First-principles data

With r2SCAN, we obtain for SmRhH6 [R-3m] a nearest neighbours (Rh–H) of 1.63 Å and a nearest neighbours (Sm–H) of 2.48 Å.
With r2SCAN+rVV10, we obtain for PbSeBr$_{6}$ [R$\bar{3}$, no. 148] a nearest neighbours (Se–Br) of 2.59 Å and a nearest neighbours (Pb–Br) of 3.03 Å.
With r2SCAN, we obtain for Cu$_{2}$PdZr$_{3}$ [P4/mmm, no. 123] a nearest neighbours (Zr–Cu) of 2.81 Å and a nearest neighbours (Zr–Pd) of 2.89 Å.
Calculations on TaTi$_{2}$Sb [P4/mmm, no. 123] with r2SCAN yield a nearest neighbours (Ti–Ta) of 2.86 Å and a nearest neighbours (Ti–Sb) of 2.88 Å.
Calculations on CuNbSi$_{2}$ [P4/nmm, no. 129] with r2SCAN yield a nearest neighbours (Cu–Si) of 2.40 Å, a nearest neighbours (Si–Si) of 2.53 Å and a nearest neighbours (Nb–Si) of 2.65 Å.
With r2SCAN, we obtain for CuIr$_{5}$Sc$_{6}$ [Immm, no. 71] a nearest neighbours (Sc–Cu) of 2.78 Å and a nearest neighbours (Sc–Ir) of 2.78 Å.
Calculations on InMgCl$_{3}$ [Pnma, no. 62] with r2SCAN+rVV10 yield a nearest neighbours (Mg–Cl) of 2.43 Å and a nearest neighbours (In–Cl) of 3.05 Å.
Calculations on Ag$_{2}$Ir$_{4}$B$_{3}$ [Amm2, no. 38] with r2SCAN yield a nearest neighbours (Ir–B) of 2.11 Å and a nearest neighbours (Ag–Ag) of 2.81 Å.
Calculations on TiRu4Al3 [I4/mmm] with r2SCAN yield a nearest neighbours (Ru–Al) of 2.58 Å and a nearest neighbours (Ti–Ru) of 2.62 Å.
With r2SCAN+rVV10, we obtain for C4H14CaN2O7 [P-1] a nearest neighbours (O–H) of 0.98 Å, a nearest neighbours (N–H) of 1.01 Å, a nearest neighbours (C–H) of 1.09 Å, a nearest neighbours (C–O) of 1.25 Å and a nearest neighbours (Ca–O) of 2.40 Å.
With r2SCAN, we obtain for MoCu$_{2}$CaBa$_{2}$O$_{8}$ [P4/mmm, no. 123] a nearest neighbours (Mo–O) of 1.87 Å, a nearest neighbours (Cu–O) of 1.94 Å, a nearest neighbours (Ca–O) of 2.48 Å and a nearest neighbours (Ba–O) of 2.76 Å.
With r2SCAN+rVV10, we obtain for C$_{6}$H$_{2}$Br$_{2}$Cl$_{3}$NO [P2$_{1}$/c, no. 14] a nearest neighbours (C–Br) of 1.85 Å.
With r2SCAN, we obtain for PbVO$_{5}$SeF [Pbca, no. 61] a nearest neighbours (V–O) of 1.62 Å, a nearest neighbours (Se–O) of 1.67 Å, a nearest neighbours (V–F) of 2.01 Å and a nearest neighbours (Pb–O) of 2.48 Å.
With r2SCAN, we obtain for Ir$_{5}$Rh$_{2}$La$_{12}$ [C2/m, no. 12] a nearest neighbours (La–Ir) of 2.79 Å and a nearest neighbours (La–Rh) of 2.83 Å.
With r2SCAN, we obtain for γ-MoCuO$_{4}$ [P$\bar{1}$, no. 2] a nearest neighbours (Mo–O) of 1.70 Å and a nearest neighbours (Cu–O) of 1.90 Å.
With r2SCAN, we obtain for Pt$_{2}$Rh$_{2}$W [C2/m, no. 12] a nearest neighbours (Rh–Rh) of 2.67 Å, a nearest neighbours (Rh–Pt) of 2.70 Å and a nearest neighbours (W–Rh) of 2.72 Å.
Calculations on GaNi$_{4}$Si [Pmc2$_{1}$, no. 26] with r2SCAN yield a nearest neighbours (Ni–Si) of 2.28 Å and a nearest neighbours (Ni–Ga) of 2.38 Å.
Calculations on CaRb$_{2}$CsCl$_{5}$ [Immm, no. 71] with r2SCAN+rVV10 yield a nearest neighbours (Ca–Cl) of 2.61 Å, a nearest neighbours (Rb–Cl) of 3.20 Å and a nearest neighbours (Cs–Cl) of 3.79 Å.
With r2SCAN+U, we obtain for FeSr$_{2}$O$_{3}$ [Immm, no. 71] a nearest neighbours (Fe–O) of 1.97 Å and a nearest neighbours (Sr–O) of 2.50 Å.
With r2SCAN, we obtain for Ca3Pd2In3 [P-62m] a nearest neighbours (Pd–In) of 2.90 Å and a nearest neighbours (Ca–Pd) of 3.03 Å.
Calculations on AlNbHf [Imma, no. 74] with r2SCAN yield a nearest neighbours (Nb–Nb) of 2.65 Å, a nearest neighbours (Al–Al) of 2.69 Å and a nearest neighbours (Hf–Al) of 3.12 Å.
With r2SCAN+U, we obtain for BeVSi2O6 [C2/c] a nearest neighbours (Si–O) of 1.61 Å, a nearest neighbours (Be–O) of 1.63 Å and a nearest neighbours (V–O) of 2.11 Å.
Calculations on AuMgCa [P$\bar{6}$2m, no. 189] with r2SCAN yield a nearest neighbours (Mg–Au) of 2.83 Å and a nearest neighbours (Ca–Au) of 3.09 Å.
With r2SCAN, we obtain for Pt$_{6}$MnMo [P4/mmm, no. 123] a nearest neighbours (Mo–Pt) of 2.75 Å, a nearest neighbours (Pt–Pt) of 2.75 Å and a nearest neighbours (Mn–Pt) of 2.78 Å.
With r2SCAN, we obtain for GaCuSe$_{2}$ [P3m1, no. 156] a nearest neighbours (Ga–Se) of 2.34 Å and a nearest neighbours (Cu–Se) of 2.37 Å.
With r2SCAN, we obtain for ZrSc$_{2}$ [C2/c, no. 15] a nearest neighbours (Sc–Sc) of 3.15 Å and a nearest neighbours (Zr–Zr) of 3.15 Å.
With r2SCAN, we obtain for Na$_{2}$SHBr [P2$_{1}$/m, no. 11] a nearest neighbours (H–S) of 1.35 Å, a nearest neighbours (Na–S) of 2.87 Å and a nearest neighbours (Na–Br) of 2.91 Å.
Calculations on WCs$_{2}$OCl$_{5}$ [I4mm, no. 107] with r2SCAN+U+rVV10 yield a nearest neighbours (W–O) of 1.71 Å, a nearest neighbours (W–Cl) of 2.41 Å and a nearest neighbours (Cs–Cl) of 3.56 Å.
With r2SCAN, we obtain for MgBe2TeO6 [C2/c] a nearest neighbours (Be–O) of 1.62 Å, a nearest neighbours (Te–O) of 1.88 Å and a nearest neighbours (Mg–O) of 1.99 Å.
Calculations on InBF$_{4}$ [Pmn2$_{1}$, no. 31] with r2SCAN yield a nearest neighbours (B–F) of 1.40 Å and a nearest neighbours (In–F) of 2.49 Å.
Calculations on Sn$_{6}$V$_{6}$La [P6/mmm, no. 191] with r2SCAN yield a nearest neighbours (V–Sn) of 2.83 Å, a nearest neighbours (Sn–Sn) of 2.94 Å and a nearest neighbours (La–Sn) of 3.17 Å.
With r2SCAN+rVV10, we obtain for Ga$_{2}$Th$_{2}$Te [R$\bar{3}$m, no. 166] a nearest neighbours (Ga–Ga) of 2.44 Å, a nearest neighbours (Th–Ga) of 3.16 Å and a nearest neighbours (Th–Te) of 3.25 Å.